Computed values

- Heusler TiPd2Sn (space group Fm-3m), Pt-for-Pd substitution (Pt_Pd), 1 in 16: TM (remark: doubtful: it includes the strain energy of another functional's geometry) substitution energy -0.07 eV
- PtSe (platinum selenide) (space group P63/mmc): PET-MAD-S 1.6 (machine-learned potential) volume 18.8 Å³ per atom
- SrZnO2 (strontium zinc oxide) (space group Pnma), (100) surface, 11.6 Å film: HSE03 (remark: doubtful: the cells may differ in a second way, such as a distortion that only some of them made, so their differences needn't come from the stated change) electron affinity 3.49 eV
- BeZnSeTe (space group Pmm2), neutral Te interstitial, 32-atom cell, from the pure elements: hybrid DFT (HSE06) defect formation energy 2.72 eV
- PbCdSnTe3 (lead cadmium tin telluride) (space group Imm2), (100) surface, 6.6 Å film: DFT (r2SCAN) work function 4.51 eV
- geikielite (MgTiO3), Pd-for-Mg substitution (Pd_Mg), 1 in 8: DFT (r2SCAN) substitution energy 6.14 eV
- Bi2Sb2SeTe5 (space group C2/m), neutral Sb vacancy defect (Vac_Sb), 40-atom cell: DFT (LDA) (remark: doubtful) net spin moment of the cell 0.000 μB, largest spin moment on one atom 0.000 μB
- ordered LiBr0.5I0.5 (space group Cm): WC mean electron mass 0.37 electron masses
- wolframite-type NiMoO4, P-for-Ni substitution (P_Ni), 1 in 4: GAM (remark: not the ground state; doubtful) net spin moment of the cell 5 μB, largest spin moment on one atom 1.442 μB
- Rb2PdBr3I (space group Amm2): DFT (r2SCAN) energy of formation -1.42 eV per atom
- ordered Sc1.5Al0.5N (space group P63/mmc), B-for-N substitution (B_N), 1 in 16: hybrid DFT (HSE06) density of states within about 0.4 eV of the Fermi level 0.259 states/eV per atom
- BiSb3Se8 (space group P1): MS-PBEl (remark: doubtful: it includes the strain energy of another functional's geometry) energy of formation -0.17 eV per atom